Simulation summary

When ThMn3Au2 (space group P6/mmm) is calculated with r²SCAN, the net magnetization is 0.00 μB/atom.
We ran r²SCAN on Ag2AlSn3Ge3 (space group Cmcm) (no spin) and found that its density ρ is 6.05 g/cc, its cohesive energy is 3.39 eV per atom and its N(E_F) is 0.117 per eV per atom.